First-principles data

defect complex of an oxygen vacancy and an added nitrogen atom near the a-SiO2/a-InGaZnO4 heterointerface, 0.8 Å from interface 1 on the amorphous InGaZnO4 side by HSE06 hybrid DFT (remark: one site in one model; a lower structure may be missing; includes a wider rearrangement of the stack; an unsure charge correction; not checked against measurements) -> passivation reaction energy referenced to N2 molecules, with the Fermi level at mid-gap of amorphous InGaZnO4 (negative = exothermic) -1.24 eV, E_reaction (passivation by NH3, −3/2 H2) at E_F = E_midgap of a-InGaZnO4, negative for exothermic -0.12 eV